Simulation summary

Within r2SCAN+rVV10, a short-circuited TaC(111)/Hf0.5Zr0.5O2(001)/TaC(111) capacitor with a polar Pca2_1 film and Ta-terminated electrodes (8 cation planes thick, ordered alloy, rock-salt TaC strained to fit the film, abrupt single-domain model, polarization counted from cubic fluorite, at the interface that the polarization points toward) (remark: not checked against measurements) is found to have an interlayer spacing between the last cation layer of the film and the first electrode layer of 2.63 Å, a buckling of the first electrode layer of 0.16 Å, an areal Bader charge density of the nearer half of the electrode of 1.07 e/nm², a Bader atomic charge averaged over the film's outermost O atoms of -1.33 e and a maximum height of the film's O atoms above its outermost cation plane of 0.92 Å.
a shorted capacitor of wurtzite AlN (0001) between Ni(110) electrodes (8 cation planes thick, fcc Ni strained to fit the film, abrupt single-domain model, at the interface that the polarization points away from) was studied in r2SCAN+rVV10 (remark: not checked against measurements), where its interlayer spacing between the last cation layer of the film and the first electrode layer equals 2.31 Å, its buckling of the first electrode layer equals 0.22 Å, its areal Bader charge density of the nearer half of the electrode equals 3.08 e/nm², its mean magnetic moment in the electrode's first plane equals 0.83 μB, its Bader atomic charge averaged over the film's outermost N atoms equals -2.10 e and its maximum height of the film's N atoms above its outermost cation plane equals 0.64 Å.
Within r2SCAN+rVV10, a short-circuited Pt(111)/wurtzite Al0.67Sc0.33N(0001)/Pt(111) capacitor (8 cation planes thick, ordered alloy with zigzag chains of the rarer cation, fcc Pt strained to fit the film, abrupt single-domain model, with 1/3 H added for each outermost cation at its top interface, polarized toward the top interface, at the interface that the polarization points away from) (remark: not checked against measurements) is found to have an interlayer spacing between the last cation layer of the film and the first electrode layer of 2.57 Å, a buckling of the first electrode layer of 0.39 Å, an areal Bader charge density of the nearer half of the electrode of 0.66 e/nm², a Bader atomic charge averaged over the film's outermost N atoms of -1.82 e and a maximum height of the film's N atoms above its outermost cation plane of 0.50 Å.
a short-circuited IrAl/PbTiO3/IrAl (001) heterostructure with Ir-terminated IrAl and with PbTiO3 in the tetragonal P4mm phase (17 cation planes thick, ending in TiO2, CsCl-type IrAl strained to fit the film, abrupt single-domain model, at the interface that the polarization points away from) was studied in r2SCAN+rVV10 (remark: not checked against measurements; the electrode is strained by up to 8.3%), where its interlayer spacing between the last cation layer of the film and the first electrode layer equals 2.32 Å, its buckling of the first electrode layer equals 0.00 Å, its areal Bader charge density of the nearer half of the electrode equals 2.02 e/nm², its Bader atomic charge averaged over the film's outermost O atoms equals -1.13 e and its maximum height of the film's O atoms above its outermost cation plane equals 0.26 Å.
Within r2SCAN+rVV10, a short-circuited Ag(111)/Hf0.5Zr0.5O2(111)/Ag(111) capacitor with the film in the ferroelectric Pca2_1 phase (6 cation planes thick, ordered alloy, fcc Ag strained to fit the film, abrupt single-domain model, polarization counted from cubic fluorite, at the interface that the polarization points toward) (remark: not checked against measurements; the electrode is strained by up to 6.6%; an electrode reconstructed) is found to have an interlayer spacing between the last cation layer of the film and the first electrode layer of 3.47 Å, a buckling of the first electrode layer of 1.55 Å, an areal Bader charge density of the nearer half of the electrode of -0.54 e/nm², a Bader atomic charge averaged over the film's outermost O atoms of -1.32 e and a maximum height of the film's O atoms above its outermost cation plane of 0.89 Å.
a short-circuited MoN(0001)/Hf0.5Zr0.5O2(111)/MoN(0001) capacitor with a polar Pca2_1 film and Mo-terminated electrodes (6 cation planes thick, ordered alloy, NiAs-type MoN strained to fit the film, abrupt single-domain model, polarization counted from cubic fluorite, at the interface that the polarization points away from) was studied in r2SCAN+rVV10 (remark: not checked against measurements; the electrode is strained by up to 5.4%), where its interlayer spacing between the last cation layer of the film and the first electrode layer equals 2.84 Å, its buckling of the first electrode layer equals 0.23 Å, its areal Bader charge density of the nearer half of the electrode equals 2.14 e/nm², its Bader atomic charge averaged over the film's outermost O atoms equals -1.28 e and its maximum height of the film's O atoms above its outermost cation plane equals 1.18 Å.
a shorted capacitor of polar (Pca21) HfO2 (001) between Ir(111) electrodes (8 cation planes thick, fcc Ir strained to fit the film, abrupt single-domain model, polarization counted from cubic fluorite, at the interface that the polarization points toward) was studied in r2SCAN+rVV10 (remark: not checked against measurements; the electrode is strained by up to 6.4%), where its interlayer spacing between the last cation layer of the film and the first electrode layer equals 2.44 Å, its buckling of the first electrode layer equals 0.04 Å, its areal Bader charge density of the nearer half of the electrode equals -2.12 e/nm², its Bader atomic charge averaged over the film's outermost O atoms equals -1.18 e and its maximum height of the film's O atoms above its outermost cation plane equals 0.34 Å.
Within r2SCAN+rVV10, a metal-ferroelectric-metal stack of (001)-oriented P4mm BaTiO3 and Pt(001) electrodes at zero bias (9 cation planes thick, ending in TiO2, fcc Pt strained to fit the film, abrupt single-domain model, polarity named as it started, at the interface that the polarization points toward) (remark: not checked against measurements; the film lost most of its polarization as it relaxed) is found to have an interlayer spacing between the last cation layer of the film and the first electrode layer of 2.07 Å, a buckling of the first electrode layer of 0.00 Å, an areal Bader charge density of the nearer half of the electrode of -0.02 e/nm², a Bader atomic charge averaged over the film's outermost O atoms of -1.15 e and a maximum height of the film's O atoms above its outermost cation plane of -0.06 Å.
Within r2SCAN+rVV10, a short-circuited TiN(111)/Hf0.5Zr0.5O2(001)/TiN(111) capacitor with a polar Pca2_1 film and Ti-terminated electrodes (8 cation planes thick, ordered alloy, rock-salt TiN strained to fit the film, abrupt single-domain model, polarization counted from cubic fluorite, with 1/2 O removed for each outermost cation at its top interface, polarized away from the top interface, at the interface that the polarization points toward) (remark: not checked against measurements; the film became distorted at an interface; the film reconstructed here) is found to have an interlayer spacing between the last cation layer of the film and the first electrode layer of 2.64 Å, a buckling of the first electrode layer of 0.21 Å, an areal Bader charge density of the nearer half of the electrode of 5.88 e/nm², a Bader atomic charge averaged over the film's outermost O atoms of -1.42 e and a maximum height of the film's O atoms above its outermost cation plane of 1.55 Å.
a shorted capacitor of polar (Pca21) HfO2 (001) between Ta-ended TaC(111) electrodes (8 cation planes thick, rock-salt TaC strained to fit the film, abrupt single-domain model, polarization counted from cubic fluorite, at the interface that the polarization points toward) was studied in r2SCAN+rVV10 (remark: not checked against measurements), where its interlayer spacing between the last cation layer of the film and the first electrode layer equals 2.63 Å, its buckling of the first electrode layer equals 0.18 Å, its areal Bader charge density of the nearer half of the electrode equals 1.10 e/nm², its Bader atomic charge averaged over the film's outermost O atoms equals -1.32 e and its maximum height of the film's O atoms above its outermost cation plane equals 0.90 Å.
a short-circuited WN(0001)/GaN(0001)/WN(0001) capacitor with a wurtzite film and N-terminated electrodes (8 cation planes thick, NiAs-type WN strained to fit the film, abrupt single-domain model, at the interface that the polarization points toward) was studied in r2SCAN+rVV10 (remark: not checked against measurements; an electrode reconstructed), where its interlayer spacing between the last cation layer of the film and the first electrode layer equals 1.86 Å, its buckling of the first electrode layer equals 0.01 Å, its areal Bader charge density of the nearer half of the electrode equals -5.07 e/nm², its Bader atomic charge averaged over the film's outermost N atoms equals -1.57 e and its maximum height of the film's N atoms above its outermost cation plane equals -0.66 Å.
Within r2SCAN+rVV10, a short-circuited Al(111)/wurtzite AlN(0001)/Al(111) capacitor (8 cation planes thick, fcc Al strained to fit the film, abrupt single-domain model, at the interface that the polarization points toward) (remark: not checked against measurements; an electrode reconstructed) is found to have an interlayer spacing between the last cation layer of the film and the first electrode layer of 2.59 Å, a buckling of the first electrode layer of 0.16 Å, an areal Bader charge density of the nearer half of the electrode of -3.34 e/nm², a Bader atomic charge averaged over the film's outermost N atoms of -2.41 e and a maximum height of the film's N atoms above its outermost cation plane of -0.59 Å.
Within r2SCAN+rVV10, a shorted capacitor of polar (Pca21) HfO2 (111) between Si-ended CoSi2(111) electrodes (6 cation planes thick, fluorite-type CoSi2 strained to fit the film, abrupt single-domain model, polarization counted from cubic fluorite, at the interface that the polarization points toward) (remark: not checked against measurements; the electrode is strained by up to 5.3%) is found to have an interlayer spacing between the last cation layer of the film and the first electrode layer of 2.62 Å, a buckling of the first electrode layer of 0.27 Å, an areal Bader charge density of the nearer half of the electrode of -0.18 e/nm², a Bader atomic charge averaged over the film's outermost O atoms of -1.36 e and a maximum height of the film's O atoms above its outermost cation plane of 0.84 Å.
a metal-ferroelectric-metal stack of (001)-oriented P4mm PbTiO3 and Pt(001) electrodes at zero bias (17 cation planes thick, ending in PbO, fcc Pt strained to fit the film, single domain, with Ba in place of all the outermost cations at its top interface, polarized toward the top interface, at the interface that the polarization points away from) was studied in r2SCAN+rVV10 (remark: not checked against measurements), where its interlayer spacing between the last cation layer of the film and the first electrode layer equals 2.57 Å, its buckling of the first electrode layer equals 0.31 Å, its areal Bader charge density of the nearer half of the electrode equals 0.64 e/nm², its Bader atomic charge averaged over the film's outermost O atoms equals -1.09 e and its maximum height of the film's O atoms above its outermost cation plane equals 0.40 Å.
a metal-ferroelectric-metal stack of (001)-oriented P4mm KNbO3 and Ir(001) electrodes at zero bias (17 cation planes thick, ending in NbO2, fcc Ir strained to fit the film, abrupt single-domain model, at the interface that the polarization points away from) was studied in r2SCAN+rVV10 (remark: not checked against measurements), where its interlayer spacing between the last cation layer of the film and the first electrode layer equals 2.08 Å, its buckling of the first electrode layer equals 0.00 Å, its areal Bader charge density of the nearer half of the electrode equals 0.13 e/nm², its Bader atomic charge averaged over the film's outermost O atoms equals -1.13 e and its maximum height of the film's O atoms above its outermost cation plane equals -0.01 Å.
Within r2SCAN+rVV10, a shorted capacitor of wurtzite GaN (0001) between Au(111) electrodes (8 cation planes thick, fcc Au strained to fit the film, abrupt single-domain model, at the interface that the polarization points away from) (remark: not checked against measurements) is found to have an interlayer spacing between the last cation layer of the film and the first electrode layer of 2.78 Å, a buckling of the first electrode layer of 0.37 Å, an areal Bader charge density of the nearer half of the electrode of 2.01 e/nm², a Bader atomic charge averaged over the film's outermost N atoms of -1.41 e and a maximum height of the film's N atoms above its outermost cation plane of 0.61 Å.
Within r2SCAN+rVV10, a w-GaN(0001) parallel-plate capacitor (NiAl(110) plates, shorted, V = 0) (8 cation planes thick, CsCl-type NiAl strained to fit the film, abrupt single-domain model, at the interface that the polarization points away from) (remark: not checked against measurements) is found to have an interlayer spacing between the last cation layer of the film and the first electrode layer of 2.64 Å, a buckling of the first electrode layer of 0.39 Å, an areal Bader charge density of the nearer half of the electrode of 6.25 e/nm², a Bader atomic charge averaged over the film's outermost N atoms of -1.70 e and a maximum height of the film's N atoms above its outermost cation plane of 0.73 Å.
Within r2SCAN+rVV10, tetragonal (P4mm) PbTiO3(001) sandwiched between SrO-terminated SrRuO3(001) electrodes under short-circuit conditions (13 cation planes thick, ending in TiO2, cubic perovskite SrRuO3 strained to fit the film, abrupt single-domain model, polarity named as it started, at the interface that the polarization points toward) (remark: not checked against measurements; the film lost most of its polarization as it relaxed) is found to have an interlayer spacing between the last cation layer of the film and the first electrode layer of 1.92 Å, a buckling of the first electrode layer of 0.08 Å, an areal Bader charge density of the nearer half of the electrode of 0.87 e/nm², a Bader atomic charge averaged over the film's outermost O atoms of -1.29 e and a maximum height of the film's O atoms above its outermost cation plane of -0.04 Å.
Within r2SCAN+rVV10, a (001)-oriented polar orthorhombic HfO2 film (space group Pca2_1) between two short-circuited IrAl(110) electrodes (8 cation planes thick, CsCl-type IrAl strained to fit the film, abrupt single-domain model, polarization counted from cubic fluorite, at the interface that the polarization points away from) (remark: not checked against measurements) is found to have an interlayer spacing between the last cation layer of the film and the first electrode layer of 2.74 Å, a buckling of the first electrode layer of 0.44 Å, an areal Bader charge density of the nearer half of the electrode of 3.62 e/nm², a Bader atomic charge averaged over the film's outermost O atoms of -1.38 e and a maximum height of the film's O atoms above its outermost cation plane of 1.43 Å.
Within r2SCAN+rVV10, a short-circuited VN(111)/ZrO2(001)/VN(111) capacitor with a polar Pca2_1 film and N-terminated electrodes (8 cation planes thick, rock-salt VN strained to fit the film, abrupt single-domain model, polarization counted from cubic fluorite, at the interface that the polarization points toward) (remark: not checked against measurements; the electrode is strained by up to 5.0%; an electrode reconstructed; the film reconstructed here) is found to have an interlayer spacing between the last cation layer of the film and the first electrode layer of 1.95 Å, a buckling of the first electrode layer of 1.20 Å, an areal Bader charge density of the nearer half of the electrode of -2.82 e/nm², a Bader atomic charge averaged over the film's outermost O atoms of -1.24 e and a maximum height of the film's O atoms above its outermost cation plane of 1.26 Å.
a short-circuited Pt(111)/wurtzite AlN(0001)/Pt(111) capacitor (8 cation planes thick, fcc Pt strained to fit the film, abrupt single-domain model, at the interface that the polarization points away from) was studied in r2SCAN+rVV10 (remark: not checked against measurements; an electrode reconstructed), where its interlayer spacing between the last cation layer of the film and the first electrode layer equals 2.64 Å, its buckling of the first electrode layer equals 0.34 Å, its areal Bader charge density of the nearer half of the electrode equals 1.25 e/nm², its Bader atomic charge averaged over the film's outermost N atoms equals -1.94 e and its maximum height of the film's N atoms above its outermost cation plane equals 0.53 Å.
a shorted capacitor of polar (Pca21) Hf0.5Zr0.5O2 (001) between Hf(0001) electrodes (8 cation planes thick, ordered alloy, hcp Hf strained to fit the film, abrupt single-domain model, polarization counted from cubic fluorite, at the interface that the polarization points away from) was studied in r2SCAN+rVV10 (remark: not checked against measurements; the electrode is strained by up to 5.1%), where its interlayer spacing between the last cation layer of the film and the first electrode layer equals 2.90 Å, its buckling of the first electrode layer equals 0.34 Å, its areal Bader charge density of the nearer half of the electrode equals 5.83 e/nm², its Bader atomic charge averaged over the film's outermost O atoms equals -1.39 e and its maximum height of the film's O atoms above its outermost cation plane equals 1.74 Å.
a metal-ferroelectric-metal stack of (001)-oriented P4mm KNbO3 and Al(001) electrodes at zero bias (17 cation planes thick, ending in KO, fcc Al strained to fit the film, abrupt single-domain model, at the interface that the polarization points toward) was studied in r2SCAN+rVV10 (remark: not checked against measurements; an electrode reconstructed), where its interlayer spacing between the last cation layer of the film and the first electrode layer equals 2.60 Å, its buckling of the first electrode layer equals 1.11 Å, its areal Bader charge density of the nearer half of the electrode equals 3.91 e/nm², its Bader atomic charge averaged over the film's outermost O atoms equals -1.50 e and its maximum height of the film's O atoms above its outermost cation plane equals 0.29 Å.
Within r2SCAN+rVV10, a zero-bias junction of w-Al0.67Sc0.33N(0001) with Ti-terminated TiN(111) on both sides (8 cation planes thick, ordered alloy with zigzag chains of the rarer cation, rock-salt TiN strained to fit the film, abrupt single-domain model, with 2/3 N added for each outermost cation at its top interface, polarized toward the top interface, at the interface that the polarization points away from) (remark: not checked against measurements; the electrode is strained by up to 5.6%) is found to have an interlayer spacing between the last cation layer of the film and the first electrode layer of 2.46 Å, a buckling of the first electrode layer of 0.08 Å, an areal Bader charge density of the nearer half of the electrode of 5.88 e/nm², a Bader atomic charge averaged over the film's outermost N atoms of -2.18 e and a maximum height of the film's N atoms above its outermost cation plane of 0.86 Å.
Within r2SCAN+rVV10, the Mo/o-Hf0.5Zr0.5O2/Mo stack in short circuit ((001)-oriented Pca2_1 film, (110)-oriented metal) (8 cation planes thick, ordered alloy, bcc Mo strained to fit the film, abrupt single-domain model, polarization counted from cubic fluorite, with Y in place of all the outermost cations and 1/2 O removed for each outermost cation at its top interface, polarized away from the top interface, at the interface that the polarization points away from) (remark: not checked against measurements) is found to have an interlayer spacing between the last cation layer of the film and the first electrode layer of 3.07 Å, a buckling of the first electrode layer of 0.17 Å, an areal Bader charge density of the nearer half of the electrode of 0.77 e/nm², a Bader atomic charge averaged over the film's outermost O atoms of -1.21 e and a maximum height of the film's O atoms above its outermost cation plane of 1.78 Å.
Within r2SCAN+rVV10, a polar orthorhombic Hf0.5Zr0.5O2(001) thin film (space group Pca2_1) with cobalt-terminated CoSi2(001) top and bottom electrodes shorted together (8 cation planes thick, ordered alloy, fluorite-type CoSi2 strained to fit the film, abrupt single-domain model, polarization counted from cubic fluorite, at the interface that the polarization points toward) (remark: not checked against measurements; the electrode is strained by up to 5.1%; the film reconstructed here) is found to have an interlayer spacing between the last cation layer of the film and the first electrode layer of 1.76 Å, a buckling of the first electrode layer of 0.00 Å, an areal Bader charge density of the nearer half of the electrode of -2.13 e/nm², a Bader atomic charge averaged over the film's outermost O atoms of -1.27 e and a maximum height of the film's O atoms above its outermost cation plane of 0.01 Å.
the W/o-Hf0.5Zr0.5O2/W stack in short circuit ((001)-oriented Pca2_1 film, (110)-oriented metal) (8 cation planes thick, ordered alloy, bcc W strained to fit the film, abrupt single-domain model, polarization counted from cubic fluorite, with 1 O added for each outermost cation at its top interface, polarized toward the top interface, at the interface that the polarization points toward) was studied in r2SCAN+rVV10 (remark: not checked against measurements), where its interlayer spacing between the last cation layer of the film and the first electrode layer equals 2.75 Å, its buckling of the first electrode layer equals 0.51 Å, its areal Bader charge density of the nearer half of the electrode equals 7.24 e/nm², its Bader atomic charge averaged over the film's outermost O atoms equals -1.24 e and its maximum height of the film's O atoms above its outermost cation plane equals 1.35 Å.
Within r2SCAN+rVV10, tetragonal (P4mm) BaTiO3(001) sandwiched between IrO2-terminated SrIrO3(001) electrodes under short-circuit conditions (17 cation planes thick, ending in BaO, cubic perovskite SrIrO3 strained to fit the film, abrupt single-domain model, at the interface that the polarization points away from) (remark: not checked against measurements) is found to have an interlayer spacing between the last cation layer of the film and the first electrode layer of 2.12 Å, a buckling of the first electrode layer of 0.20 Å, an areal Bader charge density of the nearer half of the electrode of -1.13 e/nm², a Bader atomic charge averaged over the film's outermost O atoms of -1.18 e and a maximum height of the film's O atoms above its outermost cation plane of -0.01 Å.
Within r2SCAN+rVV10, the Ta/o-ZrO2/Ta stack in short circuit ((001)-oriented Pca2_1 film, (110)-oriented metal) (8 cation planes thick, bcc Ta strained to fit the film, abrupt single-domain model, polarization counted from cubic fluorite, at the interface that the polarization points toward) (remark: not checked against measurements) is found to have an interlayer spacing between the last cation layer of the film and the first electrode layer of 2.66 Å, a buckling of the first electrode layer of 0.67 Å, an areal Bader charge density of the nearer half of the electrode of 0.93 e/nm², a Bader atomic charge averaged over the film's outermost O atoms of -1.34 e and a maximum height of the film's O atoms above its outermost cation plane of 1.24 Å.
the Ag/o-HfO2/Ag stack in short circuit ((001)-oriented Pca2_1 film, (111)-oriented metal) (8 cation planes thick, fcc Ag strained to fit the film, abrupt single-domain model, polarization counted from cubic fluorite, at the interface that the polarization points away from) was studied in r2SCAN+rVV10 (remark: not checked against measurements), where its interlayer spacing between the last cation layer of the film and the first electrode layer equals 3.09 Å, its buckling of the first electrode layer equals 0.25 Å, its areal Bader charge density of the nearer half of the electrode equals 1.91 e/nm², its Bader atomic charge averaged over the film's outermost O atoms equals -1.23 e and its maximum height of the film's O atoms above its outermost cation plane equals 1.25 Å.
Within r2SCAN+rVV10, the Cu/o-HfO2/Cu stack in short circuit ((001)-oriented Pca2_1 film, (111)-oriented metal) (8 cation planes thick, fcc Cu strained to fit the film, abrupt single-domain model, polarization counted from cubic fluorite, at the interface that the polarization points toward) (remark: not checked against measurements; the electrode is strained by up to 5.3%) is found to have an interlayer spacing between the last cation layer of the film and the first electrode layer of 2.56 Å, a buckling of the first electrode layer of 0.56 Å, an areal Bader charge density of the nearer half of the electrode of -1.76 e/nm², a Bader atomic charge averaged over the film's outermost O atoms of -1.27 e and a maximum height of the film's O atoms above its outermost cation plane of 0.40 Å.
Within r2SCAN+rVV10, a shorted capacitor of polar (Pca21) Hf0.5Zr0.5O2 (001) between Ta(110) electrodes (8 cation planes thick, ordered alloy, bcc Ta strained to fit the film, abrupt single-domain model, polarization counted from cubic fluorite, at the interface that the polarization points toward) (remark: not checked against measurements) is found to have an interlayer spacing between the last cation layer of the film and the first electrode layer of 2.64 Å, a buckling of the first electrode layer of 0.64 Å, an areal Bader charge density of the nearer half of the electrode of 0.84 e/nm², a Bader atomic charge averaged over the film's outermost O atoms of -1.33 e and a maximum height of the film's O atoms above its outermost cation plane of 1.09 Å.